DFT results

Within r²SCAN, Pd4S [P-421c] (ε = +2% along [110], all other strain components zero) is found to have a density of states within about 0.2 eV of the Fermi level of 0.519 states/eV per atom, an energy relative to the unstrained cell of 3.859 meV/atom and a uniaxial stress, positive in tension of 3.969 GPa.
Within HSE, RbBeSb [P-6m2] is found to have a mean electron effective mass of 0.45 electron masses.